RPBE//r2SCAN+rVV10 predicts that a neutral S atom on Si's site in hydrogen-passivated silicon (001) surface with 2×1 periodicity (2.36 nm² cell) (remark: r2SCAN+rVV10 missed its lab check; includes a rearrangement of the surface) has a segregation energy from the ninth atomic layer to the top atomic layer (negative if favourable) of -0.48 eV and a segregation energy from the ninth atomic layer to the third atomic layer (under a dimer row) (negative if favourable) of -0.37 eV.